Computed values

* La2NICl2 (space group #12): r²SCAN+rVV10 ⟨V_Bader⟩(La) 21.1 Å3, ⟨V_Bader⟩(N) 18.8 Å3, ⟨V_Bader⟩(I) 47.8 Å3, ⟨V_Bader⟩(Cl) 29.1 Å3
* InF (space group Aem2): r²SCAN+rVV10 ⟨V_Bader⟩(In) 24.8 Å3, ⟨V_Bader⟩(F) 13.3 Å3
* K2MgZnP2 (space group Ibam): r2SCAN meta-GGA n-type DOS effective mass 0.50 m0, effective density of states at the conduction band edge at room temperature 9e+18 cm⁻³, energy separation to the next conduction band 0.30 eV, hole effective mass 0.73 m0, hole DOS mass m_dh 2.6 m0, effective DOS N_v (T = 300 K) 1.1e+20 cm⁻³
* KSi2N3 (space group Cmc21): r2SCAN meta-GGA electric field gradient V_zz at K -1.57 ×10²¹ V/m², electric field gradient asymmetry η at the potassium nucleus 0.72, magnitude of e²qQ/h at the K site 2.29 MHz, frequency of the uppermost K NQR line 1.24 MHz, electric field gradient V_zz at Si -3.44 ×10²¹ V/m², electric field gradient asymmetry η at the silicon nucleus 0.13
* Ca2NiPt3Ga4 (space group P-4m2): r2SCAN meta-GGA magnetic moment 0.03 μ_B/atom
* C6H10N8O12Sr (space group #15): r²SCAN+rVV10 shifted to the HSE06 gap RI (long-wavelength limit) 1.86, high-frequency dielectric constant ε_∞ 3.47, refractive index at 589 nm 2.00, birefringence in the long-wavelength limit 0.537, birefringence Δn at 589 nm 0.735, V_d 6.6
* Sc3GaO (space group #15): r2SCAN meta-GGA single-crystal elastic constant C46 10.5 GPa
* Au8Al2Ge (space group #12): r2SCAN meta-GGA Au 5d orbital occupancy per atom 9.7, normalized first moment of the occupied Au 5d projected density of states about E_F -5.04 eV, Al 3p orbital occupancy per atom 2.5, normalized first moment of the occupied Al 3p projected density of states about E_F -4.73 eV, Ge 4s orbital occupancy per atom 1.8, normalized first moment of the occupied Ge 4s projected density of states about E_F -8.28 eV
* Hf4TaIn3 (space group #139): r2SCAN meta-GGA first-neighbor distance r(Hf–In) 3.05 Å, first-neighbor distance r(Hf–Ta) 3.05 Å, nearest-neighbour In–In distance 3.08 Å
* Y2CuZn (space group #123): r2SCAN meta-GGA unscreened intraband plasma energy 4.20 eV, lowest principal unscreened plasma frequency 4.10 eV, ħω of the lowest plasmon 12.24 eV, quasi-static Q_LSPR (−ε_1/ε_2) at 633 nm 0.11, solar absorptance of an opaque sample 44 %, daylight transmission at 10 nm thickness 38 %
* Sc3MgO (space group #8): r2SCAN meta-GGA rigidity modulus 45.4 GPa, Young modulus 113 GPa, Poisson's ratio ν 0.25, density ρ 3.14 g/cm³, hydrostatic bulk modulus 73.6 GPa, universal anisotropic index 1.6
* Tl3La2NpSe6 (space group #12): r²SCAN+rVV10 effective electron mass at 6° to the a direction 0.92 m0, effective mass of electrons along the crystallographic b axis 1.3 m0, electron effective mass along a direction 6° from the reciprocal axis c* 2.9 m0
* Hg3(AsO4)2 (space group #14): r2SCAN meta-GGA energy separation between the two highest valence bands 0.00 eV
* C6H6ClCuNO3 (space group #2): r²SCAN+rVV10 B_0 28 GPa
* Rb4Na2BiP (space group #187): r²SCAN+rVV10 volume 37.7 Å³ per atom
* Ba3Pd4Si4 (space group #71): r2SCAN meta-GGA 5d-projected local density of states at the Fermi level per eV per barium atom 0.47, 4d-projected local density of states at the Fermi level per eV per palladium atom 0.26, 3p-projected local density of states at the Fermi level per eV per silicon atom 0.69
* Ca2CoHfO6 (space group #14): r²SCAN+U first-neighbor distance r(Co–O) 1.88 Å, first-neighbor distance r(Hf–O) 2.05 Å, first-neighbor distance r(Ca–O) 2.35 Å
* SnTe2 (space group P21/m): r²SCAN+rVV10 electric field gradient V_zz at Sn 7.48 ×10²¹ V/m², electric field gradient asymmetry η at the tin nucleus 0.53
* TlBiCdBr6 (space group #163): r²SCAN+rVV10 avg. Bader charge (Tl) 0.72 e, avg. Bader charge (Bi) 1.53 e, avg. Bader charge (Cd) 1.10 e, avg. Bader charge (Br) -0.56 e
* K2SnSb2Se6 (space group #147), 119Sn Mössbauer resonance: r²SCAN+rVV10 Sn isomer shift relative to CaSnO3 or SnO2 1.41 mm/s, Mössbauer quadrupole splitting of tin 0.09 mm/s, electric field gradient V_zz at Sn -1.06 ×10²¹ V/m², electric field gradient asymmetry η at the tin nucleus 0.00
* Y2Ni3RuGa4 (space group P-4m2): r2SCAN meta-GGA interband ε_2 at 0.5 eV 82, interband ε_2 at 0.75 eV 49, interband ε_2 at 1 eV 36, interband ε_2 at 1.25 eV 30, interband ε_2 at 1.5 eV 22, interband ε_2 at 2 eV 16
* Ti3PdAl4 (space group #123): r2SCAN meta-GGA ρλ along the worst axis 16.2 ×10⁻¹⁶ Ω m²
* ThCuSi (space group P-6m2): r2SCAN meta-GGA energy width ΔE of the hyperbolic window 0.00 eV, avg. Im ε_inter for λ from 800 to 2500 nm 19
* Cs3La3PuO8 (space group #166): r2SCAN meta-GGA magnetization 0.14 T
* CaSc4Rh5 (space group #123): r2SCAN meta-GGA ρλ along the worst axis 19.4 ×10⁻¹⁶ Ω m²
* Zr2Pd4Cu3 (space group #12): r2SCAN meta-GGA nearest-neighbour Cu–Cu distance 2.56 Å, first-neighbor distance r(Pd–Cu) 2.67 Å, first-neighbor distance r(Zr–Cu) 2.74 Å
* Pd6AgAs (space group #12): r2SCAN meta-GGA volume 15.4 Å³ per atom
* CsSnSbS3 (space group #11): r²SCAN+rVV10 E_above_hull 40 meV/atom, atomization energy per atom 3.45 eV atom⁻¹, density ρ 4.49 g/cm³, heat of formation with spin-orbit effects included -0.730 eV atom⁻¹
* Ba5S4I (space group C2/m): r²SCAN+rVV10 first-neighbor distance r(Ba–S) 3.10 Å, first-neighbor distance r(Ba–I) 3.42 Å
* C12H14N4 (space group #2): r²SCAN+rVV10 B_0 20 GPa
* MnP2O7 (space group P21/c): r²SCAN+U avg. Bader charge (Mn) 2.16 e, avg. Bader charge (P) 3.89 e, avg. Bader charge (O) -1.42 e
* La2Au4InGa3 (space group P-4m2): r2SCAN meta-GGA avg. Bader charge (La) 1.66 e, avg. Bader charge (Au) -1.13 e, avg. Bader charge (In) 0.39 e, avg. Bader charge (Ga) 0.28 e